Calculated properties

CaLaFe2C2 [Imma]
functional: HSEsol
N(E) within ~0.4 eV of EF: 0.430 states/eV per atom
CaFeC–LaFeC mixing energy (P4/nmm endmembers as reference): 14.78 meV atom⁻¹

monoclinic BaNbP2O8 [C2/m, monoclinic], uniaxial [100] strain of +1.5%
functional: r²SCAN
remark: doubtful: a missing or small moment may come from starting with too little spin, or none
N(E) within ~0.4 eV of EF: 0.438 states/eV per atom

monoclinic Sn2ZrSe5Te [Cm, monoclinic]
functional: rVV10
N(E) within ~0.4 eV of EF: 0.415 states/eV per atom
Voigt–Reuss–Hill shear modulus: 12.88 GPa
VRH-averaged elastic modulus E: 34.21 GPa
highest Γ-point phonon frequency of the simulation cell: 215.4 cm⁻¹
VRH Poisson's ratio: 0.329

orthorhombic In3SbS2 [Fmmm, orthorhombic]
functional: HSE06
N(E) within ~0.4 eV of EF: 0.265 states/eV per atom